[N12] yttrium copper arsenide YCu₂As₂ (P-3m1), (11-20) surface plane, 4.0 Å film: density of states within about 0.2 eV of the Fermi energy = 0.637 states/eV per atom
[GAM] CaCl₂Cs₂I₂ (I4/mmm): computed E_gap = 4.08 eV
[rVV10] CaOCl (C2/m), sheet, 3 layers: CBM depth below vacuum = 4.88 eV
[r²SCAN] BrI₂KSr (Cmcm), neutral V_I, 30-atom cell, from the pure elements: E_form = 3.98 eV